- aluminium (Al) in Fm-3m, no. 225, cleavage along a (111) plane doped with Pd at Al sites, 1 Pd per 4 primitive in-plane unit cells (planar density 3.63 × 10¹⁴ cm⁻²), electrically neutral cell, fracture plane between layers initially 2.30 Å apart: r²SCAN energy per unit area to pull the two halves far apart without relaxation 1.905 J/m²
- Cu in Fm-3m, cleavage through a sheet of Sb on Cu sites in the (111) plane, 4.52 Sb per nm² or 1 per 4 primitive cells of the plane, neutral cell, cut between atomic planes 2.06 Å apart: r²SCAN energy per unit area to pull the two halves far apart without relaxation 2.021 J/m²